Simulation summary

Formula	Symmetry	Case	Functional	Remark	net p-electron spin within the atom's projector augmented-wave sphere [electrons]
HfZrO4	Pc	Si on Hf's site next to Si on Hf's site, polar orthorhombic phase, Hf and Zr in alternate (001) planes, charge +1, spin 1/2, about C1 symmetry, nucleus: O with 1 Si at 1.75 Å and 2 Zr at 2.18 to 2.32 Å, 2.21 Å from the atom with the most spin	HSE06	a lower, rearranged state exists	0.207